DFT results

When Ga at the coincidence interface of Mo(110) with Al-terminated α-Al2O3(0001) (most stable site, one solute atom per 0.77 nm², matched at 11:4 surface cells, rotated by 7.1°, Al2O3 strained by 2.4% and -3.9%) is calculated with DFT (r2SCAN) (remark: an idealized interface, with no sites tried inside the Al2O3), the minimum Ga-O distance from the solute is 1.91 Å, the minimum Ga-Mo distance from the solute is 2.42 Å, the minimum Ga-Al distance from the solute is 2.51 Å, the Bader charge on the Ga solute atom is -0.15 e and the Voronoi atomic volume of segregated Ga is 14.0 Å^3.